Simulation summary

DFT-r2SCAN predicts that Ba5Mn2Cu2Al2As6Te2 (I-4m2) has a density of 5.74 g/cm³, an energy above competing phases of 46 meV/atom and a cohesive energy of 3.90 eV/atom.
r2SCAN+rVV10 gives Zn₄PF₅ (P2) a volume of 13.0 Å³/atom.
DFT-r2SCAN gives the (101̄2) facet of intermetallic LaPd₅ (P6/mmm) a work function of 4.13 eV.
DFT-HSE06 gives Sc₂Be₃Sr₂SiO₁₀ (R3m) a computed band gap of 5.55 eV.
DFT-r2SCAN gives tungsten germanide (W₆Ge) (P4/mmm) a density of 17.78 g/cm³, an energy above competing phases of 36 meV/atom, a cohesive energy of 7.35 eV/atom and a states at Fermi level of 0.34 per eV per atom.
DFT-r2SCAN predicts that CaNb4Pd2 (P4/mmm) has a density of 8.03 g/cm³, an energy above competing phases of 76 meV/atom, a cohesive energy of 5.38 eV/atom and a states at Fermi level of 0.82 per eV per atom.
DFT-r2SCAN gives aluminum titanium nitride (AlTiN) (I4₁md) a formation energy of -0.91 eV/atom.
DD-r2SCANH with spin-orbit coupling gives strontia (P4/nmm) a computed band gap of 5.90 eV. As measured, SrO (Fm-3m) has a band gap of 5.8 eV.
DFT-r2SCAN gives ScSbF₆ (Pna2₁) a computed band gap of 5.06 eV.
DFT-r2SCAN gives Sc2CrMoN4 (P1) (remark: not an altermagnet) a spin polarisation of a current along its best direction of 0.00 %, a largest altermagnetic splitting of 0.00 eV and a mean altermagnetic splitting of 0.000 eV.
r2SCAN+rVV10 gives InCuXeBr₄ (C2/c) a volume of 32.8 Å³/atom.
DFT-r2SCAN predicts that zirconium beryllium telluride (Zr₂Be₂Te) (P6̄m2) has a net magnetic moment of 0.00 μB/atom.
r2SCAN+rVV10 gives AgSiTe₂ (P4₃2₁2) a net magnetic moment of 0.00 μB/atom.
r2SCAN+rVV10 predicts that Y2Sc2ZrP3 (Pnma) has a largest atomic moment of 0.30 μB, a magnetisation of 0.00 T, a size of the spin polarisation at Fermi level of 0.00 % and a lead of parallel spins over the best other order of -9 meV per magnetic atom.
DFT-r2SCAN gives calcium tantalum tungsten carbide (CaTaWC) (P4/nmm) a formation energy of 0.00 eV/atom.
DFT-r2SCAN predicts that copper hafnium oxide (CuHf₂O₅) (P2₁/c) has a density of 9.26 g/cm³, an energy above competing phases of 43 meV/atom and a cohesive energy of 6.85 eV/atom.
derived from G₀W₀@HSE06 predicts that Be4Sn5As4 (F-43m) (start: HSE06) has a widening of HSE06's gap by G0W0 of 1.17 eV.
r2SCAN+rVV10 gives niobium sulfide (Nb₂S₅) (C2/m) a volume of 20.2 Å³/atom.
DFT-r2SCAN gives Mg3TaO5 (C2/m) a net magnetic moment of 0.00 μB/atom.
r2SCAN+rVV10 predicts that manganese titanium telluride (MnTiTe₂) (Pbcn) has a formation energy of -0.67 eV/atom.
DFT-HSE06 predicts that Sc₂Mn₂Lu₂Tl₃NaS₁₀ (P3m1) has a computed least direct gap of 1.82 eV.
r2SCAN+U+rVV10 gives ferrous tantalate (P1̄) a density of 7.67 g/cm³. In experiments on FeTa2O6 (tapiolite, P42/mnm), the density is 7.9 g/cm³ (298 K).
DFT-r2SCAN predicts that the (0001) facet of iron beryllium silicide (Fe₆BeSi) (P6̄m2) has a surface energy of 2.16 J/m2.
r2SCAN+U gives molybdenum oxide (Mo₃O₅) (P1̄) a computed least direct gap of 1.18 eV.